Formula  Symmetry  Method  k (film, λ = 248 nm)  Film refractive index at 248 nm
monoclinic MnSiO3  C2/c  r2SCAN+U with the gap of HSE06, with independent particles  0.01  1.86
rhombohedral Mn2Co4GaGe  R-3m  r2SCAN, with independent particles  2.00  1.90
wolframite-type MgWO4  P2/c  r2SCAN+U with the gap of HSE06, with independent particles  0.13  2.83
FeAlTiO5  Cmc21  r2SCAN+U with the gap of HSE06, with independent particles  0.63  2.70
Sc4Ag3Ga  Im-3m  r2SCAN, with independent particles  2.06  2.20
LuFe4Al8  I4/mmm  r2SCAN, with independent particles  2.65  2.28
K2NiF4-type Sr2RuO4  -  r2SCAN, with independent particles  0.50  2.14
cubic MgGa5O8  F-43m  r2SCAN, with independent particles  0.03  1.99
quadruple perovskite NdCu3Fe4O12  -  r2SCAN+U with the gap of HSE06, with independent particles  1.61  2.75
BiScS2  R-3m  r2SCAN+rVV10, with independent particles  1.59  1.87
angelellite (Fe4O3(AsO4)2)  P-1  r2SCAN+U with the gap of HSE06, with independent particles  0.90  2.45
trigonal K2Fe4O7  P-31m  r2SCAN+U with the gap of HSE06, with independent particles  0.89  2.50
orthorhombic HfVO4  Cmmm  r2SCAN with the gap of HSE06, with independent particles  0.97  3.06
orthorhombic HfCoAl2  Cmcm  r2SCAN, with independent particles  2.18  2.27
cubic CaMo2O4  Fd-3m  r2SCAN+U with the gap of HSE06, with independent particles  0.33  2.38
rhombohedral Li3ZnF6  R3  r2SCAN, with independent particles  0.01  1.24